Computed values

Task: estimate the r²SCAN result for orthorhombic Ga2 In1 Sr1 (space group Pnma, #62).
Answer: bare intraband plasma frequency ħω_p 3.21 eV, lowest unscreened intraband plasma energy over electric-field directions 2.20 eV, energy of the lowest plasmon mode 11.92 eV, solar absorptivity of the opaque material 43 %, fraction of daylight transmitted by a 10-nm-thick film 17 % and spectral width of the hyperbolic regime 0.00 eV

Q: What does r²SCAN give for CaAg8Al4 (space group I4/mmm)?
A: The bare intraband plasma frequency ħω_p is 4.83 eV, the lowest unscreened intraband plasma energy over electric-field directions is 4.62 eV, the energy of the lowest plasmon mode is 7.79 eV, the negative of the ratio of the real to the imaginary part of the permittivity at 633 nm is 0.77, the solar absorptivity of the opaque material is 29 % and the fraction of daylight transmitted by a 10-nm-thick film is 26 %.

Q: What does r²SCAN give for hexagonal Ag1 Ba1 Mg3 (space group P63/mmc, #194)?
A: The bare intraband plasma frequency ħω_p is 3.89 eV, the lowest unscreened intraband plasma energy over electric-field directions is 3.72 eV, the energy of the lowest plasmon mode is 8.84 eV, the negative of the ratio of the real to the imaginary part of the permittivity at 633 nm is 0.53, the solar absorptivity of the opaque material is 35 % and the fraction of daylight transmitted by a 10-nm-thick film is 34 %.

Q: What does r²SCAN give for orthorhombic B1 Cu1 Pt2 (space group Cmcm, #63)?
A: The bare intraband plasma frequency ħω_p is 4.99 eV, the lowest unscreened intraband plasma energy over electric-field directions is 4.24 eV, the energy of the lowest plasmon mode is 18.87 eV, the solar absorptivity of the opaque material is 41 %, the fraction of daylight transmitted by a 10-nm-thick film is 19 % and the spectral width of the hyperbolic regime is 0.00 eV.

Q: What does r²SCAN give for ScRuIrGa (space group F-43m)?
A: The bare intraband plasma frequency ħω_p is 4.82 eV, the energy of the lowest plasmon mode is 15.03 eV, the solar absorptivity of the opaque material is 47 %, the fraction of daylight transmitted by a 10-nm-thick film is 26 % and the interband ε_2 averaged over 800–2500 nm is 23.

Q: What does r²SCAN give for D03 Fe3Ge?
A: The bare intraband plasma frequency ħω_p is 6.18 eV, the energy of the lowest plasmon mode is 21.42 eV, the negative of the ratio of the real to the imaginary part of the permittivity at 633 nm is 0.23, the solar absorptivity of the opaque material is 39 %, the fraction of daylight transmitted by a 10-nm-thick film is 21 % and the interband ε_2 averaged over 800–2500 nm is 9.8.

Q: What does r²SCAN give for tetragonal B2 Ir5 Mg2 P1 (space group P4/mbm, #127)?
A: The bare intraband plasma frequency ħω_p is 4.20 eV, the lowest unscreened intraband plasma energy over electric-field directions is 3.29 eV, the energy of the lowest plasmon mode is 23.65 eV, the solar absorptivity of the opaque material is 48 %, the fraction of daylight transmitted by a 10-nm-thick film is 27 % and the spectral width of the hyperbolic regime is 0.00 eV.

Task: estimate the r²SCAN result for CaCoPN (space group P4/nmm).
Answer: bare intraband plasma frequency ħω_p 2.83 eV, lowest unscreened intraband plasma energy over electric-field directions 2.39 eV, energy of the lowest plasmon mode 17.55 eV, solar absorptivity of the opaque material 68 %, fraction of daylight transmitted by a 10-nm-thick film 53 % and spectral width of the hyperbolic regime 0.00 eV

Q: What does r²SCAN give for tetragonal cobalt distannide (space group I4/mcm, #140)?
A: The bare intraband plasma frequency ħω_p is 3.73 eV, the energy of the lowest plasmon mode is 15.48 eV, the solar absorptivity of the opaque material is 43 %, the fraction of daylight transmitted by a 10-nm-thick film is 21 %, the spectral width of the hyperbolic regime is 0.00 eV and the interband ε_2 averaged over 800–2500 nm is 39.

Q: What does r²SCAN give for full-Heusler YPd2Sb?
A: The bare intraband plasma frequency ħω_p is 3.49 eV, the energy of the lowest plasmon mode is 12.71 eV, the negative of the ratio of the real to the imaginary part of the permittivity at 633 nm is 0.19, the solar absorptivity of the opaque material is 49 %, the fraction of daylight transmitted by a 10-nm-thick film is 32 % and the interband ε_2 averaged over 800–2500 nm is 20.

Task: estimate the r²SCAN result for monoclinic Cu3 Ge2 Sc1 (space group C2/m, #12).
Answer: bare intraband plasma frequency ħω_p 4.16 eV, lowest unscreened intraband plasma energy over electric-field directions 2.93 eV, energy of the lowest plasmon mode 16.05 eV, negative of the ratio of the real to the imaginary part of the permittivity at 633 nm 0.10, solar absorptivity of the opaque material 42 % and fraction of daylight transmitted by a 10-nm-thick film 23 %

Q: What does r²SCAN give for Au6Zn2Ga (space group C2/m)?
A: The bare intraband plasma frequency ħω_p is 7.36 eV, the lowest unscreened intraband plasma energy over electric-field directions is 7.08 eV, the negative of the ratio of the real to the imaginary part of the permittivity at 633 nm is 1.5, the solar absorptivity of the opaque material is 20 %, the fraction of daylight transmitted by a 10-nm-thick film is 30 % and the spectral width of the hyperbolic regime is 0.00 eV.

Task: estimate the r²SCAN result for orthorhombic Al11 Cu9 Ni4 (space group Cmmm, #65).
Answer: bare intraband plasma frequency ħω_p 4.49 eV, lowest unscreened intraband plasma energy over electric-field directions 3.89 eV, energy of the lowest plasmon mode 17.11 eV, negative of the ratio of the real to the imaginary part of the permittivity at 633 nm 0.17, solar absorptivity of the opaque material 34 % and fraction of daylight transmitted by a 10-nm-thick film 14 %

Q: What does r²SCAN give for tetragonal Bi1 Ir1 Mg2 (space group P4/mmm, #123)?
A: The bare intraband plasma frequency ħω_p is 7.40 eV, the lowest unscreened intraband plasma energy over electric-field directions is 5.51 eV, the energy of the lowest plasmon mode is 12.66 eV, the negative of the ratio of the real to the imaginary part of the permittivity at 633 nm is 0.71, the solar absorptivity of the opaque material is 28 % and the fraction of daylight transmitted by a 10-nm-thick film is 29 %.

Q: What does r²SCAN give for HfTiIn2 (space group P4/mmm)?
A: The bare intraband plasma frequency ħω_p is 3.45 eV, the energy of the lowest plasmon mode is 13.91 eV, the solar absorptivity of the opaque material is 46 %, the fraction of daylight transmitted by a 10-nm-thick film is 28 % and the interband ε_2 averaged over 800–2500 nm is 29.

Q: What does r²SCAN give for orthorhombic Ca2 Ga3 Zn1 (space group Fmmm, #69)?
A: The bare intraband plasma frequency ħω_p is 4.35 eV, the lowest unscreened intraband plasma energy over electric-field directions is 3.56 eV, the energy of the lowest plasmon mode is 13.05 eV, the solar absorptivity of the opaque material is 37 %, the fraction of daylight transmitted by a 10-nm-thick film is 22 % and the spectral width of the hyperbolic regime is 0.34 eV.

Task: estimate the r²SCAN result for hexagonal Al5 Rh2 (space group P63/mmc, #194).
Answer: bare intraband plasma frequency ħω_p 2.54 eV, lowest unscreened intraband plasma energy over electric-field directions 2.15 eV, energy of the lowest plasmon mode 18.90 eV, solar absorptivity of the opaque material 46 %, fraction of daylight transmitted by a 10-nm-thick film 23 % and spectral width of the hyperbolic regime 0.00 eV

Q: What does r2SCAN+rVV10 give for BaAg2GaTe4 (space group I-42m)?
A: The bare intraband plasma frequency ħω_p is 1.94 eV, the lowest unscreened intraband plasma energy over electric-field directions is 1.45 eV, the energy of the lowest plasmon mode is 12.79 eV, the solar absorptivity of the opaque material is 72 %, the fraction of daylight transmitted by a 10-nm-thick film is 59 % and the spectral width of the hyperbolic regime is 0.00 eV.

Task: estimate the r²SCAN result for monoclinic Hf1 S6 Zr3 (space group C2/m, #12).
Answer: bare intraband plasma frequency ħω_p 3.91 eV, lowest unscreened intraband plasma energy over electric-field directions 3.14 eV, energy of the lowest plasmon mode 20.17 eV, negative of the ratio of the real to the imaginary part of the permittivity at 633 nm 0.31, solar absorptivity of the opaque material 55 % and fraction of daylight transmitted by a 10-nm-thick film 63 %

Q: What does r²SCAN give for hexagonal Ge2 La2 Ni1 Pd1 (space group P-6m2, #187)?
A: The bare intraband plasma frequency ħω_p is 4.05 eV, the lowest unscreened intraband plasma energy over electric-field directions is 1.96 eV, the energy of the lowest plasmon mode is 12.86 eV, the negative of the ratio of the real to the imaginary part of the permittivity at 633 nm is 0.28, the solar absorptivity of the opaque material is 43 % and the fraction of daylight transmitted by a 10-nm-thick film is 44 %.

Q: What does r²SCAN give for trigonal Au1 Pd2 Sr6 (space group P-31m, #162)?
A: The bare intraband plasma frequency ħω_p is 2.12 eV, the lowest unscreened intraband plasma energy over electric-field directions is 1.88 eV, the energy of the lowest plasmon mode is 9.27 eV, the negative of the ratio of the real to the imaginary part of the permittivity at 633 nm is 0.91, the solar absorptivity of the opaque material is 40 % and the fraction of daylight transmitted by a 10-nm-thick film is 51 %.

Task: estimate the r²SCAN result for tetragonal Mn2 Mo1 N1 Pt1 (space group P4/mmm, #123).
Answer: bare intraband plasma frequency ħω_p 5.18 eV, lowest unscreened intraband plasma energy over electric-field directions 4.94 eV, energy of the lowest plasmon mode 19.43 eV, negative of the ratio of the real to the imaginary part of the permittivity at 633 nm 0.15, solar absorptivity of the opaque material 39 % and fraction of daylight transmitted by a 10-nm-thick film 28 %

Q: What does r²SCAN give for hexagonal Ag1 Mo2 Pd6 (space group P-6m2, #187)?
A: The bare intraband plasma frequency ħω_p is 5.68 eV, the lowest unscreened intraband plasma energy over electric-field directions is 3.35 eV, the energy of the lowest plasmon mode is 9.52 eV, the negative of the ratio of the real to the imaginary part of the permittivity at 633 nm is 0.25, the solar absorptivity of the opaque material is 32 % and the fraction of daylight transmitted by a 10-nm-thick film is 18 %.

Task: estimate the r²SCAN result for rhombohedral Al6 Au1 Si4 Sr2 (space group R-3m, #166).
Answer: bare intraband plasma frequency ħω_p 2.38 eV, lowest unscreened intraband plasma energy over electric-field directions 1.68 eV, energy of the lowest plasmon mode 13.97 eV, solar absorptivity of the opaque material 58 %, fraction of daylight transmitted by a 10-nm-thick film 29 % and spectral width of the hyperbolic regime 0.00 eV